| crystal | symmetry | case | functional | remark | ionisation energy [eV] |
|---|---|---|---|---|---|
| MgY2Te4 | C2/m, No. 12 | (010) slab, 8.5 Å film | DFT-PBEsol | - | 5.61 |
| In2AlAs2Sb | I-4m2, No. 119 | (100) slab, 8.6 Å film | HISS+SOC | - | 5.24 |
| Pb4S3Se | P21/m | (100) surface, 7.9 Å film | DFT-HSE06 | - | 4.95 |
| CsCaMnCl6 | C2, No. 5 | (100) slab, 6.9 Å film | DFT-r2SCAN | - | 7.36 |
| USbAsO6 | Cm, No. 8 | 2D sheet, 1 layer | rVV10 | doubtful | 6.44 |
| CaSb2F12 | - | sheet | SOGGA | - | 10.61 |
| KGa | Pnma, No. 62 | (010) slab, 8.9 Å film | mTASK | - | 1.50 |
| Al2VO5 | Cmcm | (001) surface, 9.6 Å film | r²SCAN+D3(BJ)-ATM | - | 5.70 |
| WTiO4 | Pmc21, No. 26 | (110) slab, 3.6 Å film | DFT-PBEsol | - | 4.69 |
| Hf2N2O | P21/m, No. 11 | (010) slab, 6.8 Å film | DFT-PBEsol | - | 4.38 |
| Bi2Sb2S3Te3 | Pm, No. 6 | 2D sheet, 1 layer | HSEsol+SOC | - | 5.48 |
| H2MnOCl2 | Pnma, No. 62 | (100) slab, 8.9 Å film | DFT-HSE06 | - | 6.92 |